First-principles data

HSE06 + SOC predicts that an Al<sub>0.3125</sub>Ga<sub>0.6875</sub>Sb/GaSb heterostructure, coherently strained to (110)-oriented GaSb has a conduction-band offset (GaSb minus Al<sub>0.3125</sub>Ga<sub>0.6875</sub>Sb) of -0.259 eV, a valence-band offset (Al<sub>0.3125</sub>Ga<sub>0.6875</sub>Sb minus GaSb) of -0.131 eV, a calculated band gap E<sub>g</sub> of Al<sub>0.3125</sub>Ga<sub>0.6875</sub>Sb of 0.983 eV and a calculated band gap E<sub>g</sub> of GaSb of 0.593 eV.
r2SCAN with HSE06 band edges predicts that a HfRu contact to GaAs(001) (remark: this method failed its lab check) has an electron injection barrier of 0.58 eV and a hole injection barrier of 0.65 eV.
r2SCAN+rVV10 with dielectric-dependent hybrid r2SCAN band edges gives the BeTe(110) [F-43m]/AlInP<sub>2</sub>(112) [P-4m2] [zincblende (110)] heterojunction, coincidence cell 4 (remark: this method missed its lab check) a valence-band offset (BeTe minus AlInP<sub>2</sub>) of 0.23 eV and a conduction-band offset (BeTe minus AlInP<sub>2</sub>) of 0.58 eV.
r2SCAN+rVV10 gives Co<sub>2</sub>B(110) [I4/mcm] on top of ZrO<sub>2</sub>(11-1) [P2<sub>1</sub>/c] (remark: this method failed a lab check: work of separation) an interfacial work of separation of 1.84 J/m^2.
r2SCAN+rVV10 gives Zr<sub>2</sub>InN(0001) [P6<sub>3</sub>/mmc] on top of Pd<sub>2</sub>Si(0001) [P-62m] an interfacial work of separation of 4.55 J/m^2, a minimum interfacial distance of 2.74 angstrom and a contact potential difference V<sub>CPD</sub> of 0.01 eV.
r2SCAN with HSE06 band edges gives Mo3Ga on N-terminated diamond(110) (remark: this method failed its lab check) an electron injection barrier of 2.52 eV and a hole injection barrier of 2.78 eV.
r2SCAN+rVV10 with HSE06 band edges gives AlAs(111)A [F-43m] contacted by Ir(111) [Fm-3m] (remark: this method failed a lab check: a barrier's change between two metals on one substrate) an electron injection barrier of 1.32 eV and a hole injection barrier of 0.66 eV.
r2SCAN gives PdZn on amorphous SiO2 (remark: a learned potential made the glass) an effective work function of 3.954 eV, a Φ<sub>m</sub>,vac (separated metal slab) of 4.274 eV and an ideal work of separation with unrelaxed surfaces of 0.226 J/m^2.
r2SCAN gives a Zr<sub>5</sub>Ge<sub>3</sub> contact to GaAs(001) an energy per unit interface area of 0.11 J/m^2.
r2SCAN+rVV10 with HSE06 band edges predicts that the BaTe(100) [Fm-3m]/ScAlCO(01-12) [R-3m] heterojunction has a valence-band offset (BaTe minus ScAlCO) of -1.34 eV and a conduction-band offset (BaTe minus ScAlCO) of -0.47 eV.
r2SCAN+rVV10 with HSE06 band edges gives CdZnTe<sub>2</sub>(001) [P-4m2] [zincblende (100)] contacted by CuTe(001) [Pmmn] (remark: this method failed a lab check: a barrier's change between two metals on one substrate) an electron injection barrier of 1.50 eV and a hole injection barrier of 0.02 eV.
r2SCAN gives W5Si3 on Si(111), with segregated Sc an energy per unit interface area of 0.87 J/m^2.
r2SCAN predicts that a LaB<sub>6</sub> contact to AlSb(110) has an energy per unit interface area of 1.33 J/m^2.
r2SCAN+rVV10 gives ZnCl<sub>2</sub>(100) [Pna2<sub>1</sub>] on top of SnS<sub>2</sub>(0001) [P-3m1] an interfacial work of separation of 0.31 J/m^2, a minimum interfacial distance of 2.48 angstrom and an interface dipole of 1.45 eV.
r2SCAN gives HfSi2 on SiGe(110) an energy per unit interface area of 1.32 J/m^2.
r2SCAN+rVV10 with dielectric-dependent hybrid r2SCAN band edges gives the Ga<sub>2</sub>AsP(112) [P-4m2] [zincblende (110)]/Si(110) [Fd-3m] heterojunction, coincidence cell 2 (remark: not checked against measurements) a valence-band offset (Ga<sub>2</sub>AsP minus Si) of -0.13 eV and a conduction-band offset (Ga<sub>2</sub>AsP minus Si) of 0.60 eV.